When In5AlAs6 in P-4m2 is calculated with PET-OMat-S (machine-learned potential), the single-crystal elastic constant C44 is 36.07 GPa, the Poisson's ratio νH in the Hill approximation is 0.271, the empirically predicted hardness HV is 4.139 GPa, the polycrystalline P-wave velocity is 4.137 km s⁻¹, the polycrystalline transverse sound velocity is 2.319 km s⁻¹ and the Debye temperature from elastic wave velocities is 251.5 K.